formula, space group, system, theory, calculated energy band gap [eV]
strontium hafnium molybdenum oxide Sr2HfMoO6, #225, in the unit cell of Ba2HfMoO6, DFT-LDA, 0.00
intermetallic Hf3FeIr2, #123, +2.4% isotropic strain within the (001) plane, r2SCAN meta-GGA, 0.00